freestanding (110)-oriented Hf<sub>0.5</sub>Zr<sub>0.5</sub>O<sub>2</sub> thin film 8 cation layers thick, cut from the ferroelectric orthorhombic Pca2_1 phase, polar axis c, Hf and Zr in alternate planes, with 1 HCl taken up on each face per 37 Å² cell | r²SCAN+rVV10 (remark: not checked against measurements) | effective coordination number in cation layer 1 (counted from the surface, mean of both faces) 5.9 | effective coordination number in cation layer 2 (counted from the surface, mean of both faces) 6.6 | effective coordination number in cation layer 3 (counted from the surface, mean of both faces) 6.8 | effective coordination number in cation layer 4 (counted from the surface, mean of both faces) 6.8